Computed values

- IGZO (InGaZnO4) (P2/m), Al-Sn pair (Al(Ga)–Sn(Ga)), Ga and Zn ordered in rows, charge +1, atom: Sn with 5 O at 1.98 to 2.12 Å, part of the defect: HSE06 ΔSCF on r2SCAN geometries (remark: such values missed their lab check, which had only other elements) Sn 3d core-level binding energy shift relative to substitutional Sn on the Ga site in charge state +1 0.02 eV
- rutile SnO2 (P42/mnm), Sb on Sn's site, charge +1, atom: Sn with 6 O at 2.05 to 2.11 Å, 3.2 Å from the defect: r2SCAN ΔSCF (remark: such values missed their lab check, which had only other elements) Sn 3d binding energy shift with respect to the pristine bulk 0.49 eV, initial-state contribution to the Sn 3d core-level shift relative to the perfect crystal 0.50 eV, final-state term of the Sn 3d CLS (referenced to the defect-free bulk) -0.01 eV
- alpha-quartz SiO2 (P3221), Sn on Si's site next to a vacancy of Si, charge 0, atom: Sn with 4 O at 1.91 to 2.02 Å, part of the defect: HSE06 ΔSCF on r2SCAN geometries (remark: such values missed their lab check, which had only other elements) Sn 3d core-level binding energy shift relative to substitutional Sn on the Si site in charge state 0 0.30 eV
- gallium(III) nitride (GaN), Sn-vacancy pair (Sn(Ga)–Va(Ga)), charge -2, atom: Sn with 4 N at 1.96 to 2.13 Å, part of the defect: PBEsol ΔSCF on r2SCAN geometries (remark: such values missed their lab check, which had only other elements) Sn 3d core-level binding energy shift relative to substitutional Sn on the Ga site in charge state +1 -1.38 eV
- diamond cubic Si (Fd-3m), S on Si's site next to Sn on Si's site, charge +2, atom: Sn with 3 Si at 2.53 Å and 1 S at 2.69 Å, part of the defect: r2SCAN ΔSCF (remark: such values missed their lab check, which had only other elements; one k-point can split like atoms by about 0.3 eV; less sure, as charge may have moved towards the hole) Sn 3d core-level binding energy shift relative to substitutional Sn on the Si site in charge state 0 1.36 eV, final-state relaxation contribution to the Sn 3d BE shift (reference: Sn on the Si sublattice at charge 0) 0.02 eV